{"compound": "Au1 Ga1 Se1 Te1", "space_group": "P-6m2", "method": "LDA", "density of states within about 0.2 eV of the Fermi energy [states/eV per atom]": 0.360}
{"compound": "C1 Sb1 Zr6", "space_group": "R-3", "method": "r2SCAN", "density of states within about 0.2 eV of the Fermi energy [states/eV per atom]": 0.525}
{"compound": "Mg2ZnTe3", "space_group": "Immm", "method": "AM05", "density of states within about 0.2 eV of the Fermi energy [states/eV per atom]": 0.293}
{"compound": "Ge3 Ni1 S4", "space_group": "Pmmm", "method": "mBEEF", "density of states within about 0.2 eV of the Fermi energy [states/eV per atom]": 0.247, "degree of spin polarisation around EF [%]": -36.03, "largest on-site spin moment [μB]": 1.285}